Calculations on $\mathrm{Pb_{Hf}}$ in baddeleyite-type hafnium(IV) oxide (charge -1, spin 1/2, about C1 symmetry, nucleus: Hf with 7 O at 1.99 to 2.25 Å, 3.93 Å from the atom with the most spin) with PBEsol on HSE06 geometries (remark: this charge is never the stable one; the isotropic part lacks core polarization) yield an isotropic hyperfine coupling constant of ¹⁷⁷Hf of 5.53 MHz and a dipolar ¹⁷⁷Hf hyperfine coupling constant T (A∥ = a$_{iso}$ + 2T) of 0.83 MHz.
With hybrid DFT (HSE06), we obtain for the ($\mathrm{Ga_{Hf}}$ + $\mathrm{Ta_{Hf}}$) complex in ordered Hf$_{0.5}$Zr$_{0.5}$O$_{2}$ (Pc) (polar orthorhombic phase, Hf and Zr in alternate (001) planes, charge +1, spin 1/2, about C1 symmetry, nucleus: Hf with 7 O at 2.03 to 2.37 Å, 2.37 Å from the atom with the most spin) (remark: a lower, rearranged state exists; the isotropic part lacks core polarization) an isotropic hyperfine coupling constant of ¹⁷⁷Hf of -11.9 MHz and a dipolar ¹⁷⁷Hf hyperfine coupling constant T (A∥ = a$_{iso}$ + 2T) of 0.36 MHz.